Calculated properties

PBEsol+U run on ordered W0.5Mo0.5O3 [#225], (001)-plane biaxial strain: +3% finished: E_strain = 39.40 meV/atom, mean in-plane normal stress in the tension-positive convention = 15.10 GPa
DFT (PBE) run on ordered In0.5GaAl0.5O3 [#146], +2% axial strain in the [0001] direction finished: E_strain = 2.741 meV/atom, uniaxial stress (tension positive) = 4.824 GPa
AM05 run on CdSiBi2 [#122] finished: lowest zone-center optical phonon frequency (negative if imaginary) = 11.70 cm-1
DFT (PBE) run on PdIrSi2 [Pmm2], on the lattice of PdNiSi2 (remark: doubtful: the average over energy may be far from the value at the Fermi level itself, and can even change the other way) finished: density of states within about 0.4 eV of the Fermi energy = 0.340 states/eV per atom
DFT (PBEsol) run on Cu2NiSn [Amm2], -2% biaxial strain in the (001) plane finished: density of states within about 0.2 eV of the Fermi energy = 0.440 states/eV per atom, E_strain = 7.470 meV/atom, mean in-plane normal stress in the tension-positive convention = -4.461 GPa
Stillinger-Weber (force field) run on ordered Zn0.5Hg0.5Se0.5Te0.5 [#25], (100)-plane biaxial strain: -0.5% finished: atomic volume = 27.9 Å^3/atom
PBEsol+SOC run on HgIn [P-6m2] (remark: doubtful) finished: mean carrier speed at the Fermi energy = 11.46 10⁵ m/s
AM05 run on ordered PbHf0.5Zr0.5O3 [#123], under 6 GPa pressure finished: computed minimum vertical band gap = 2.417 eV